With PBEsol, we obtain for randomly distributed substitutional Ca on Al sites in cubic Al₂Ca (Fd-3m, cubic) (5.9 per 100 lattice sites, or 9% of the Al sites) a density of states at the Fermi level of 0.50 states/(eV atom).
Calculations on amorphous HfSi2 (melt-quenched) with PBEsol (remark: a learned potential made the glass) yield a density of states at the Fermi level of 0.41 states/(eV atom) and an energy above the Cmcm crystal of 0.288 eV/atom.
Calculations on randomly placed Si atoms on Ta sites in Ta2N (P-3m1) (12.1 per 100 lattice sites, or 18% of the Ta sites) with PBEsol (remark: the lattice partly rebuilt itself on relaxing; a cell changed shape, which a film might not allow) yield a density of states at the Fermi level of 0.40 states/(eV atom).
Calculations on a random distribution of nitrogen vacancies in cubic HfN (Fm-3m, cubic) (12.0 per 100 lattice sites, or 24% of the N sites) with PBEsol yield a density of states at the Fermi level of 0.37 states/(eV atom).
Calculations on a random distribution of titanium vacancies in orthorhombic Si₂Ti (Cmcm, orthorhombic) (3.0 per 100 lattice sites, or 9% of the Ti sites) with r2SCAN on PBEsol geometries yield a density of states at the Fermi level of 0.25 states/(eV atom).
Calculations on a free-standing 0.59 nm thick (101) film of MoSi2 (I4/mmm) (6 atomic layers, both faces Si-terminated and cut 0.99 Å above the next Mo layer) with PBEsol + non-self-consistent spin-orbit coupling on rescaled r2SCAN geometries yield a density of states at the Fermi level of 0.483 states/(eV atom).
With r2SCAN, we obtain for a free-standing [001] nanowire (d = 1.91 nm) of tetragonal Al₂Cu (I4/mcm, tetragonal) (96 atoms per repeat, as Al64Cu32) a density of states at the Fermi level of 0.354 states/(eV atom).
With r2SCAN, we obtain for a self-supporting film (orientation (10-10), thickness 0.84 nm) of hexagonal MoP (P-6m2, hexagonal) (6 atomic layers, unlike faces with the top one P-terminated, with 9.7 N atoms/nm² adsorbed in an ordered layer on the top face) (remark: the adsorbed layer is unstable against desorbing as molecules) a density of states at the Fermi level (per atom of the conductor) of 0.375 states/(eV atom).